Computed values

Calculations on (Mg, V)-codoped w-AlN with Mg on 16.7% and V on 8.33% of cation sites (relaxed lattice parameters and positions (zero stress), one Al<sub>36</sub>Mg<sub>8</sub>V<sub>4</sub>N<sub>48</sub> SQS, no configurational averaging) with r2SCAN+rVV10 yield an Al effective coordination number of 3.9, an average bond length of Al of 1.889 Å, a Mg effective coordination number of 3.9, an average bond length of Mg of 2.036 Å, a V effective coordination number of 3.9 and an average bond length of V of 1.818 Å.
With r2SCAN+rVV10, we obtain for Sc-doped wurtzite AlN with Sc on 27.1% of cation sites ((0001) growth plane, +1% biaxial strain, disorder represented by a single quasi-random Al<sub>35</sub>Sc<sub>13</sub>N<sub>48</sub> supercell) an Al effective coordination number of 4.0, an average bond length of Al of 1.910 Å, a Sc effective coordination number of 4.0, an average bond length of Sc of 2.081 Å, a N effective coordination number of 3.8 and an average bond length of N of 1.941 Å.
Calculations on wurtzite AlN with Y on 4.17% of the cation sites (stress-free, one quasi-random Al46Y2N48 cell) with r2SCAN+rVV10 yield an Al effective coordination number of 4.0, an average bond length of Al of 1.894 Å, an Y effective coordination number of 4.0, an average bond length of Y of 2.178 Å, a N effective coordination number of 3.9 and an average bond length of N of 1.898 Å.
Calculations on (Ca, Zr)-codoped w-AlN with Ca on 8.33% and Zr on 8.33% of cation sites (relaxed lattice parameters and positions (zero stress), one Al<sub>40</sub>Ca<sub>4</sub>Zr<sub>4</sub>N<sub>48</sub> SQS, no configurational averaging) with r2SCAN+rVV10 yield an Al effective coordination number of 3.9, an average bond length of Al of 1.901 Å, a Ca effective coordination number of 4.0, an average bond length of Ca of 2.251 Å, a Zr effective coordination number of 4.1 and an average bond length of Zr of 2.069 Å.
Calculations on La-doped wurtzite AlN with La on 8.33% of cation sites ((0001) growth plane, -2% biaxial strain, disorder represented by a single quasi-random Al<sub>44</sub>La<sub>4</sub>N<sub>48</sub> supercell) with r2SCAN+rVV10 yield an Al effective coordination number of 4.0, an average bond length of Al of 1.886 Å, a La effective coordination number of 4.0, an average bond length of La of 2.290 Å, a N effective coordination number of 3.7 and an average bond length of N of 1.890 Å.
With r2SCAN+rVV10, we obtain for planar-constrained hexagonal h-Al<sub>0.67</sub>Sc<sub>0.33</sub>N with 8.33% of the cations replaced by Ga (film constrained in plane to the (0001) net of the wurtzite phase, equibiaxial strain +1%, alloy modeled by one Al<sub>28</sub>Sc<sub>16</sub>Ga<sub>4</sub>N<sub>48</sub> SQS) an Al effective coordination number of 3.7, an average bond length of Al of 1.886 Å, a Sc effective coordination number of 4.5, an average bond length of Sc of 2.061 Å, a Ga effective coordination number of 3.5 and an average bond length of Ga of 1.905 Å.
Calculations on wurtzite Al0.67Sc0.33N with Be on 2.08% of the cation sites and O on 2.08% of the anion sites (stress-free, one quasi-random Al31Sc16BeN47O cell) with r2SCAN+rVV10 yield an Al effective coordination number of 4.0, an average bond length of Al of 1.906 Å, a Sc effective coordination number of 4.0, an average bond length of Sc of 2.070 Å, a Be effective coordination number of 3.0 and an average bond length of Be of 1.719 Å.
Calculations on Cr-doped zinc-blende AlN (8.33% of cations replaced) (relaxed lattice parameters and positions (zero stress), one Al<sub>44</sub>Cr<sub>4</sub>N<sub>48</sub> SQS, no configurational averaging) with r2SCAN+rVV10 yield an Al effective coordination number of 4.0, an average bond length of Al of 1.891 Å, a Cr effective coordination number of 3.9, an average bond length of Cr of 1.944 Å, a N effective coordination number of 4.0 and an average bond length of N of 1.895 Å.
With r2SCAN+rVV10, we obtain for tetragonal (P42/nmc) Hf0.5Zr0.5O2 with Al on 12.5% of the cation sites and F on 6.25% of the anion sites (stress-free, one quasi-random Hf14Zr14Al4O60F4 cell) (remark: the tetragonal cell is distorted, and is tetragonal only on average) an Al effective coordination number of 5.0, an average bond length of Al of 1.864 Å, a Hf effective coordination number of 6.3, an average bond length of Hf of 2.116 Å, a Zr effective coordination number of 6.4 and an average bond length of Zr of 2.135 Å.
With r2SCAN+rVV10, we obtain for planar-constrained hexagonal h-AlN with 8.33% of the cations replaced by B (film constrained in plane to the (0001) net of the wurtzite phase, equibiaxial strain -3%, alloy modeled by one Al<sub>44</sub>B<sub>4</sub>N<sub>48</sub> SQS) an Al effective coordination number of 3.4, an average bond length of Al of 1.780 Å, a B effective coordination number of 3.0, an average bond length of B of 1.447 Å, a N effective coordination number of 3.0 and an average bond length of N of 1.716 Å.
With r2SCAN+rVV10, we obtain for Al<sub>0.75</sub>Sc<sub>0.25</sub>N (wurtzite), Hf content 6.25% of cation sites, compensating cation vacancies 2.08% of cation sites ((0001) growth plane, 0% biaxial strain, disorder represented by a single quasi-random Al<sub>32</sub>Sc<sub>12</sub>Hf<sub>3</sub>N<sub>48</sub> supercell) an Al effective coordination number of 4.0, an average bond length of Al of 1.902 Å, a Sc effective coordination number of 4.0, an average bond length of Sc of 2.086 Å, a Hf effective coordination number of 4.5 and an average bond length of Hf of 2.086 Å.
Calculations on Y-doped zinc-blende Al<sub>0.75</sub>Sc<sub>0.25</sub>N (12.5% of cations replaced) (relaxed lattice parameters and positions (zero stress), one Al<sub>30</sub>Sc<sub>12</sub>Y<sub>6</sub>N<sub>48</sub> SQS, no configurational averaging) with r2SCAN+rVV10 yield an Al effective coordination number of 4.0, an average bond length of Al of 1.919 Å, a Sc effective coordination number of 4.0, an average bond length of Sc of 2.079 Å, an Y effective coordination number of 4.0 and an average bond length of Y of 2.214 Å.
Calculations on (Zn, Si)-codoped w-AlN with Zn on 8.33% and Si on 8.33% of cation sites ((0001) growth plane, +3% biaxial strain, disorder represented by a single quasi-random Al<sub>40</sub>Zn<sub>4</sub>Si<sub>4</sub>N<sub>48</sub> supercell) with r2SCAN+rVV10 yield an Al effective coordination number of 3.9, an average bond length of Al of 1.911 Å, a Zn effective coordination number of 4.0, an average bond length of Zn of 2.046 Å, a Si effective coordination number of 3.9 and an average bond length of Si of 1.799 Å.
With r2SCAN+rVV10, we obtain for tetragonal (P42/nmc) Hf<sub>0.5</sub>Zr<sub>0.5</sub>O<sub>2</sub> co-doped with Al on 3.12% and Ga on 3.12% of the cation sites, with compensating vacancies on 1.56% of the O sites (relaxed lattice parameters and positions (zero stress), one Hf<sub>15</sub>Zr<sub>15</sub>AlGaO<sub>63</sub> SQS, no configurational averaging) an Al effective coordination number of 4.0, an average bond length of Al of 1.818 Å, a Hf effective coordination number of 6.3, an average bond length of Hf of 2.118 Å, a Zr effective coordination number of 6.6 and an average bond length of Zr of 2.146 Å.
With r2SCAN+rVV10, we obtain for In-doped wurtzite AlN with In on 16.7% of cation sites ((0001) growth plane, -3% biaxial strain, disorder represented by a single quasi-random Al<sub>40</sub>In<sub>8</sub>N<sub>48</sub> supercell) an Al effective coordination number of 4.0, an average bond length of Al of 1.872 Å, an In effective coordination number of 4.0, an average bond length of In of 2.087 Å, a N effective coordination number of 3.8 and an average bond length of N of 1.889 Å.
With r2SCAN+rVV10, we obtain for Y-doped wurtzite AlN with Y on 8.33% of cation sites ((0001) growth plane, -2% biaxial strain, disorder represented by a single quasi-random Al<sub>44</sub>Y<sub>4</sub>N<sub>48</sub> supercell) an Al effective coordination number of 4.0, an average bond length of Al of 1.881 Å, an Y effective coordination number of 4.0, an average bond length of Y of 2.169 Å, a N effective coordination number of 3.8 and an average bond length of N of 1.888 Å.
Calculations on zinc blende AlN with Mg on 4.17% of the cation sites and Sn on 4.17% of the cation sites (stress-free, one quasi-random Al44Mg2Sn2N48 cell) with r2SCAN+rVV10 yield an Al effective coordination number of 4.0, an average bond length of Al of 1.893 Å, a Sn effective coordination number of 4.0, an average bond length of Sn of 2.043 Å, a Mg effective coordination number of 4.0 and an average bond length of Mg of 2.032 Å.
With r2SCAN+rVV10, we obtain for AlN constrained to the flat-layered hexagonal structure with In (25% of total cations) segregated to every second cation layer along [0001] (Al<sub>36</sub>In<sub>12</sub>N<sub>48</sub> supercell, cell shape and volume relaxed to zero stress) an Al effective coordination number of 4.3, an average bond length of Al of 1.979 Å, an In effective coordination number of 4.6, an average bond length of In of 2.107 Å, a N effective coordination number of 4.3 and an average bond length of N of 2.003 Å.
With r2SCAN+rVV10, we obtain for (Zn, Hf)-codoped w-AlN with Zn on 16.7% and Hf on 16.7% of cation sites ((0001) growth plane, +3% biaxial strain, disorder represented by a single quasi-random Al<sub>32</sub>Zn<sub>8</sub>Hf<sub>8</sub>N<sub>48</sub> supercell) an Al effective coordination number of 3.9, an average bond length of Al of 1.921 Å, a Zn effective coordination number of 3.9, an average bond length of Zn of 2.064 Å, a Hf effective coordination number of 4.1 and an average bond length of Hf of 2.071 Å.
With r2SCAN+rVV10, we obtain for NaCl-type Al<sub>0.67</sub>Sc<sub>0.33</sub>N with calcium substituting for 12.5% of the cations and charge-balancing vacancies at 4.17% of the nitrogen positions (relaxed lattice parameters and positions (zero stress), one Al<sub>26</sub>Sc<sub>16</sub>Ca<sub>6</sub>N<sub>46</sub> SQS, no configurational averaging) an Al effective coordination number of 5.0, an average bond length of Al of 2.034 Å, a Sc effective coordination number of 5.5, an average bond length of Sc of 2.182 Å, a Ca effective coordination number of 5.3 and an average bond length of Ca of 2.357 Å.
Calculations on Ca-Hf codoped zincblende AlN with 16.7% and 16.7% of the cations replaced, respectively (relaxed lattice parameters and positions (zero stress), one Al<sub>32</sub>Ca<sub>8</sub>Hf<sub>8</sub>N<sub>48</sub> SQS, no configurational averaging) with r2SCAN+rVV10 yield an Al effective coordination number of 3.9, an average bond length of Al of 1.912 Å, a Hf effective coordination number of 4.0, an average bond length of Hf of 2.049 Å, a Ca effective coordination number of 4.0 and an average bond length of Ca of 2.282 Å.
With r2SCAN+rVV10, we obtain for wurtzite AlN with Si on 8.33% of the cation sites and C on 8.33% of the anion sites (stress-free, one quasi-random Al44Si4C4N44 cell) an Al effective coordination number of 4.0, an average bond length of Al of 1.897 Å, a Si effective coordination number of 4.0, an average bond length of Si of 1.802 Å, a N effective coordination number of 4.0 and an average bond length of N of 1.886 Å.
Calculations on (Sr, Ti)-codoped w-AlN with Sr on 25% and Ti on 25% of cation sites (relaxed lattice parameters and positions (zero stress), one Al<sub>24</sub>Sr<sub>12</sub>Ti<sub>12</sub>N<sub>48</sub> SQS, no configurational averaging) with r2SCAN+rVV10 yield an Al effective coordination number of 3.8, an average bond length of Al of 1.913 Å, a Sr effective coordination number of 4.4, an average bond length of Sr of 2.472 Å, a Ti effective coordination number of 3.6 and an average bond length of Ti of 1.917 Å.
With r2SCAN+rVV10, we obtain for Al<sub>0.67</sub>Sc<sub>0.33</sub>N constrained to the flat-layered hexagonal structure and containing 18.8% Be on a cation basis plus compensating V_N on 6.25% of the N sublattice (relaxed lattice parameters and positions (zero stress), one Al<sub>23</sub>Sc<sub>16</sub>Be<sub>9</sub>N<sub>45</sub> SQS, no configurational averaging) an Al effective coordination number of 4.3, an average bond length of Al of 1.945 Å, a Sc effective coordination number of 4.6, an average bond length of Sc of 2.102 Å, a Be effective coordination number of 2.8 and an average bond length of Be of 1.757 Å.
With r2SCAN+rVV10, we obtain for Al-substituted m-phase HfO<sub>2</sub> (P21/c) with an Al cation fraction of 6.25% and a compensating O-vacancy fraction of 1.56% (+2% biaxial strain relative to the polar phase's (001) plane, lowest-energy orientation for this phase, one Hf<sub>30</sub>Al<sub>2</sub>O<sub>63</sub> SQS cell) an Al effective coordination number of 5.1, an average bond length of Al of 1.919 Å, a Hf effective coordination number of 6.5, an average bond length of Hf of 2.116 Å, an O effective coordination number of 3.3 and an average bond length of O of 2.105 Å.
With r2SCAN+rVV10, we obtain for (Mg, Ti) co-doped layered hexagonal AlN with 12.5% Mg and 12.5% Ti on the cation sites, layers held flat (relaxed lattice parameters and positions (zero stress), one Al<sub>36</sub>Mg<sub>6</sub>Ti<sub>6</sub>N<sub>48</sub> SQS, no configurational averaging) an Al effective coordination number of 4.6, an average bond length of Al of 1.952 Å, a Ti effective coordination number of 4.7, an average bond length of Ti of 1.979 Å, a Mg effective coordination number of 4.9 and an average bond length of Mg of 2.076 Å.
Calculations on Hf-doped rocksalt Al<sub>0.75</sub>Sc<sub>0.25</sub>N with Hf on 12.5% of cation sites and charge-compensating cation vacancies on 4.17% (relaxed lattice parameters and positions (zero stress), one Al<sub>28</sub>Sc<sub>12</sub>Hf<sub>6</sub>N<sub>48</sub> SQS, no configurational averaging) with r2SCAN+rVV10 yield an Al effective coordination number of 5.7, an average bond length of Al of 2.066 Å, a Sc effective coordination number of 5.8, an average bond length of Sc of 2.176 Å, a Hf effective coordination number of 5.8 and an average bond length of Hf of 2.154 Å.
Calculations on the antipolar Pbca phase of HfO<sub>2</sub> with 3.12% cation-site Al and 1.56% anion-site F substitution (relaxed lattice parameters and positions (zero stress), one Hf<sub>31</sub>AlO<sub>63</sub>F SQS, no configurational averaging) with r2SCAN+rVV10 yield an Al effective coordination number of 4.9, an average bond length of Al of 1.936 Å, a Hf effective coordination number of 6.9, an average bond length of Hf of 2.132 Å, an O effective coordination number of 3.4 and an average bond length of O of 2.124 Å.
With r2SCAN+rVV10, we obtain for (Sr, Sn)-codoped w-AlN with Sr on 8.33% and Sn on 8.33% of cation sites (relaxed lattice parameters and positions (zero stress), one Al<sub>40</sub>Sr<sub>4</sub>Sn<sub>4</sub>N<sub>48</sub> SQS, no configurational averaging) an Al effective coordination number of 3.9, an average bond length of Al of 1.905 Å, a Sr effective coordination number of 4.1, an average bond length of Sr of 2.361 Å, a Sn effective coordination number of 4.1 and an average bond length of Sn of 2.067 Å.
With r2SCAN+rVV10, we obtain for wurtzite Al0.75Sc0.25N with B on 2.08% of the cation sites (stress-free, one quasi-random Al35Sc12BN48 cell) an Al effective coordination number of 4.0, an average bond length of Al of 1.900 Å, a Sc effective coordination number of 4.0, an average bond length of Sc of 2.072 Å, a B effective coordination number of 3.9 and an average bond length of B of 1.663 Å.
Calculations on planar-constrained hexagonal h-Al<sub>0.75</sub>Sc<sub>0.25</sub>N with 4.17% of the cations replaced by B (relaxed lattice parameters and positions (zero stress), one Al<sub>34</sub>Sc<sub>12</sub>B<sub>2</sub>N<sub>48</sub> SQS, no configurational averaging) with r2SCAN+rVV10 yield an Al effective coordination number of 4.4, an average bond length of Al of 1.953 Å, a Sc effective coordination number of 4.8, an average bond length of Sc of 2.103 Å, a B effective coordination number of 3.0 and an average bond length of B of 1.574 Å.
Calculations on m-ZrO<sub>2</sub> (space group P21/c) with substitutional Al at 3.12% of cation sites and F at 1.56% of anion sites (relaxed lattice parameters and positions (zero stress), one Zr<sub>31</sub>AlO<sub>63</sub>F SQS, no configurational averaging) with r2SCAN+rVV10 yield an Al effective coordination number of 5.4, an average bond length of Al of 1.936 Å, a Zr effective coordination number of 6.7, an average bond length of Zr of 2.138 Å, an O effective coordination number of 3.4 and an average bond length of O of 2.131 Å.